DFT results

When Ba₂RhIrZn₆ [R3̄m, #166] is calculated with r2SCAN, the interband part of Im ε(ω) at a photon energy of 0.5 eV is 43, the interband part of Im ε(ω) at a photon energy of 0.75 eV is 27, the interband part of Im ε(ω) at a photon energy of 1 eV is 20, the interband part of Im ε(ω) at a photon energy of 1.25 eV is 12, the interband part of Im ε(ω) at a photon energy of 1.5 eV is 10 and the interband part of Im ε(ω) at a photon energy of 2 eV is 9.3.
We ran r²SCAN+rVV10 on Ba3Ta2S7 [Cmmm] and found that its interband part of Im ε(ω) at a photon energy of 0.5 eV is 1.9, its interband part of Im ε(ω) at a photon energy of 0.75 eV is 9.2, its interband part of Im ε(ω) at a photon energy of 1 eV is 8.8, its interband part of Im ε(ω) at a photon energy of 1.25 eV is 3.5, its interband part of Im ε(ω) at a photon energy of 1.5 eV is 1.1 and its interband part of Im ε(ω) at a photon energy of 2 eV is 2.5.
We ran r2SCAN on MoIr₅ [Cmmm, #65] and found that its interband part of Im ε(ω) at a photon energy of 3 eV is 27 and its interband part of Im ε(ω) at a photon energy of 5 eV is 9.3.
When CaZnGa [P6₃/mmc, #194] is calculated with r2SCAN, the interband part of Im ε(ω) at a photon energy of 0.5 eV is 33, the interband part of Im ε(ω) at a photon energy of 0.75 eV is 46, the interband part of Im ε(ω) at a photon energy of 1 eV is 27, the interband part of Im ε(ω) at a photon energy of 1.25 eV is 16, the interband part of Im ε(ω) at a photon energy of 1.5 eV is 22 and the interband part of Im ε(ω) at a photon energy of 2 eV is 20.
When Rh₂SbTe₃ [Pm, #6] is calculated with r2SCAN, the interband part of Im ε(ω) at a photon energy of 0.5 eV is 17, the interband part of Im ε(ω) at a photon energy of 0.75 eV is 9.4, the interband part of Im ε(ω) at a photon energy of 1 eV is 8.7, the interband part of Im ε(ω) at a photon energy of 1.25 eV is 11, the interband part of Im ε(ω) at a photon energy of 1.5 eV is 13 and the interband part of Im ε(ω) at a photon energy of 2 eV is 17.
When Ba₂Mg₃In [R3̄m, #166] is calculated with r2SCAN, the interband part of Im ε(ω) at a photon energy of 3 eV is 9.2 and the interband part of Im ε(ω) at a photon energy of 5 eV is 2.4.
We ran r2SCAN on CaLaPt₄ [F4̄3m, #216] and found that its interband part of Im ε(ω) at a photon energy of 0.5 eV is 32, its interband part of Im ε(ω) at a photon energy of 0.75 eV is 34, its interband part of Im ε(ω) at a photon energy of 1 eV is 51, its interband part of Im ε(ω) at a photon energy of 1.25 eV is 26, its interband part of Im ε(ω) at a photon energy of 1.5 eV is 32 and its interband part of Im ε(ω) at a photon energy of 2 eV is 23.
When ZrNb₄Mo₅ [P4/mmm, #123] is calculated with r2SCAN, the interband part of Im ε(ω) at a photon energy of 0.5 eV is 87, the interband part of Im ε(ω) at a photon energy of 0.75 eV is 44, the interband part of Im ε(ω) at a photon energy of 1 eV is 33, the interband part of Im ε(ω) at a photon energy of 1.25 eV is 30, the interband part of Im ε(ω) at a photon energy of 1.5 eV is 22 and the interband part of Im ε(ω) at a photon energy of 2 eV is 20.
When Sr₂Mg₄Sn₃Ge [P4̄m2, #115] is calculated with r2SCAN, the interband part of Im ε(ω) at a photon energy of 3 eV is 22 and the interband part of Im ε(ω) at a photon energy of 5 eV is 5.0.
When Ce2Ni3BeSi4 [P-4m2] is calculated with r2SCAN, the interband part of Im ε(ω) at a photon energy of 3 eV is 14 and the interband part of Im ε(ω) at a photon energy of 5 eV is 9.9.
We ran r2SCAN on Mg₄NiIn [C2/c, #15] and found that its interband part of Im ε(ω) at a photon energy of 3 eV is 9.3 and its interband part of Im ε(ω) at a photon energy of 5 eV is 2.1.
We ran r²SCAN+rVV10 on CaLa₃N [Pm3̄m, #221] and found that its interband part of Im ε(ω) at a photon energy of 3 eV is 7.3 and its interband part of Im ε(ω) at a photon energy of 5 eV is 3.0.
When MnCoRuSb [F4̄3m, #216] is calculated with r2SCAN, the interband part of Im ε(ω) at a photon energy of 3 eV is 18 and the interband part of Im ε(ω) at a photon energy of 5 eV is 6.9.
When Sc₅NS₄ [I4/m, #87] is calculated with r2SCAN, the interband part of Im ε(ω) at a photon energy of 3 eV is 1.6 and the interband part of Im ε(ω) at a photon energy of 5 eV is 6.7.
We ran r2SCAN on Ti₃PdC [I4/mcm, #140] and found that its interband part of Im ε(ω) at a photon energy of 0.5 eV is 47, its interband part of Im ε(ω) at a photon energy of 0.75 eV is 35, its interband part of Im ε(ω) at a photon energy of 1 eV is 31, its interband part of Im ε(ω) at a photon energy of 1.25 eV is 25, its interband part of Im ε(ω) at a photon energy of 1.5 eV is 19 and its interband part of Im ε(ω) at a photon energy of 2 eV is 15.
When ErIrGe [Pnma, #62] is calculated with r2SCAN, the interband part of Im ε(ω) at a photon energy of 0.5 eV is 25, the interband part of Im ε(ω) at a photon energy of 0.75 eV is 23, the interband part of Im ε(ω) at a photon energy of 1 eV is 22, the interband part of Im ε(ω) at a photon energy of 1.25 eV is 22, the interband part of Im ε(ω) at a photon energy of 1.5 eV is 20 and the interband part of Im ε(ω) at a photon energy of 2 eV is 13.